Within r2SCAN+rVV10, Ni<sub>3</sub>Si (Fm-3m) is found to have a mean density of states in a window of roughly ±0.2 eV centred on E<sub>F</sub> of 0.636 states/eV per atom and a ⟨v<sub>F</sub>⟩ of 4.744 10⁵ m/s.
PtCuGaMg (F-43m) was studied in vdW-DF2, where its mean density of states in a window of roughly ±0.2 eV centred on E<sub>F</sub> equals 0.294 states/eV per atom and its ⟨v<sub>F</sub>⟩ equals 10.89 10⁵ m/s.
WMo2Ni2 (I4mm) (-0.8% uniaxial strain along [001]) was studied in r2SCAN+rVV10, where its mean density of states in a window of roughly ±0.2 eV centred on E<sub>F</sub> equals 0.313 states/eV per atom.
Within vdW-DF3-opt1, Sr<sub>2</sub>CuAuIn<sub>4</sub> (Amm2) (remark: doubtful) is found to have a mean density of states in a window of roughly ±0.2 eV centred on E<sub>F</sub> of 0.435 states/eV per atom.
Within r2SCAN+rVV10, SrPt2GaAl (I-4m2) is found to have a mean density of states in a window of roughly ±0.2 eV centred on E<sub>F</sub> of 0.439 states/eV per atom.
Within AM05, TiRh<sub>7</sub> (Fm-3m) ((110)-plane biaxial strain: +2%) (remark: doubtful: the k-mesh, or the interpolation on it, may be too coarse) is found to have a mean density of states in a window of roughly ±0.2 eV centred on E<sub>F</sub> of 0.913 states/eV per atom.
VRu<sub>2</sub>Zn (Fm-3m) was studied in DFT (r2SCAN), where its mean density of states in a window of roughly ±0.2 eV centred on E<sub>F</sub> equals 0.837 states/eV per atom, its ⟨v<sub>F</sub>⟩ equals 3.515 10⁵ m/s, its VRH shear modulus G equals 97.00 GPa, its VRH Young's modulus equals 257.6 GPa, its single-crystal elastic constant C11 equals 337.9 GPa and its single-crystal elastic constant C12 equals 204.8 GPa.
perovskite-type ScRh<sub>3</sub>B was studied in vdW-DF-cx, where its mean density of states in a window of roughly ±0.2 eV centred on E<sub>F</sub> equals 0.643 states/eV per atom.
ordered Sr<sub>0.5</sub>Ca<sub>0.5</sub>MgAg<sub>2</sub> (Pmm2) (+2.4% (010) biaxial strain, out-of-plane dimension fixed) was studied in r2SCAN-L, where its mean density of states in a window of roughly ±0.2 eV centred on E<sub>F</sub> equals 0.475 states/eV per atom.
Heusler MnFe<sub>2</sub>Si ((001)-plane biaxial strain: +2%) was studied in DFT (r2SCAN), where its mean density of states in a window of roughly ±0.2 eV centred on E<sub>F</sub> equals 0.876 states/eV per atom, its ⟨v<sub>F</sub>⟩ equals 3.171 10⁵ m/s, its spin polarization near the Fermi level equals -33.43 % and its largest single-site spin moment (m<sub>max</sub>) equals 2.639 μB.
Sc2In (I4/mmm) was studied in AM05, where its mean density of states in a window of roughly ±0.2 eV centred on E<sub>F</sub> equals 1.169 states/eV per atom and its ⟨v<sub>F</sub>⟩ equals 2.203 10⁵ m/s.
Within OFR2, Cu<sub>7</sub>Cd (Fm-3m) (pressure: 10 GPa) is found to have a mean density of states in a window of roughly ±0.2 eV centred on E<sub>F</sub> of 0.300 states/eV per atom.
LaYAsSb (R3m) was studied in DFT (r2SCAN), where its mean density of states in a window of roughly ±0.2 eV centred on E<sub>F</sub> equals 0.096 states/eV per atom, its VRH shear modulus G equals 40.89 GPa, its VRH Young's modulus equals 101.7 GPa, its single-crystal elastic constant C11 equals 115.7 GPa, its single-crystal elastic constant C12 equals 34.87 GPa and its single-crystal elastic constant C13 equals 46.75 GPa.
Within DFT-LDA, TaCrAl<sub>6</sub> (P4/mmm) is found to have a mean density of states in a window of roughly ±0.2 eV centred on E<sub>F</sub> of 0.334 states/eV per atom, a spin polarization near the Fermi level of 41.58 %, a largest single-site spin moment (m<sub>max</sub>) of 1.142 μB, a spin-orbit-induced magnetic anisotropy energy (positive for an easy axis) of 0.010 meV per atom, a volumetric magnetocrystalline anisotropy K<sub>mc</sub> (positive for easy axis, negative for easy plane) of 0.106 MJ/m³ and an orbital magnetic moment μ<sub>L</sub> of the most magnetic species of 0.003 μB.
CoCuAuAgSn<sub>4</sub> (Cm) was studied in DFT (PBEsol), where its mean density of states in a window of roughly ±0.2 eV centred on E<sub>F</sub> equals 0.534 states/eV per atom, its spin polarization near the Fermi level equals -7.53 % and its largest single-site spin moment (m<sub>max</sub>) equals 0.177 μB.
Hf<sub>3</sub>GeN (Cmcm) ((100)-plane biaxial strain: -0.8%) was studied in DFT (PBEsol), where its mean density of states in a window of roughly ±0.2 eV centred on E<sub>F</sub> equals 0.387 states/eV per atom, its elastic strain energy equals 1.884 meV per atom and its avg. in-plane stress (+ = tension) equals -2.161 GPa.